DFT-r2SCAN predicts that Sc5Mg2Pd2In in P4/mbm has a density of states at the Fermi level of 0.73 per eV per atom. DFT-r2SCAN predicts that 5H-CaAlSi has an atomic volume of 22.2 Å3/atom. r²SCAN+rVV10 gives La2AuInTe5 in Cmc2_1 a hole mass along the b-axis of 0.41 mₑ, a hole effective mass along a of 1.2 mₑ and an effective mass of holes in the c direction of 2.5 mₑ. r²SCAN+U shifted to the HSE06 gap predicts that 2H-BaCoO3 in P63/mmc has an ordinary refractive index at 589 nm of 2.35 and a nc(589 nm) of 2.71. r²SCAN+rVV10 shifted to the HSE06 gap predicts that K2Tl3AgBr6 in C2/m has a direct absorption edge (α = 1 μm⁻¹) of 3.93 eV, a calculated onset energy in excess of the band gap Eg of 0.45 eV, a direct absorption edge (α = 10 μm⁻¹) of 4.18 eV, an α_dir(589 nm) of 0.00 per μm and a theoretical maximum power conversion efficiency of a 0.5 μm thick solar cell from direct absorption of 0.2 %. DFT-HSE06 predicts that KPb2InCl6 in R3 has a calculated energy gap of 3.63 eV. DFT-r2SCAN predicts that ScHf3Sn2C2 in P3m1 has a reflectance at 450 nm of 50 %, a reflectance at 550 nm of 49 %, a reflectance at 633 nm of 48 % and a reflectance at 650 nm of 48 %. DFT-r2SCAN predicts that Ce3BeCrS7 in P63 has a width of the fully spin-polarized energy window below the VBM of 1.21 eV and an energy separation between the spin-up and spin-down conduction band minima of 0.11 eV. DFT-r2SCAN predicts that La3Pt4Al7 in C2/m has a number of 3p electrons per aluminum atom in filled states of 2.1 and an occupied Al 3p band center relative to the Fermi level of -3.27 eV. DFT-r2SCAN gives PtSiP in P2_1 an average electron effective mass of 0.73 mₑ. r²SCAN+U shifted to the HSE06 gap predicts that Nd2NiO4 in Cmce has a long-wavelength index of refraction of 2.11, an ε_inf of 4.47, a refractive index at 589 nm of 2.16, a static electronic birefringence of 0.100, an optical birefringence at 589 nm of 0.105 and a Vd of 33. DFT-r2SCAN predicts that HfCu2Zn in P6_3/mmc has an ε1 at 633 nm of 4.7 and an imaginary relative permittivity (2nk) at 633 nm of 13.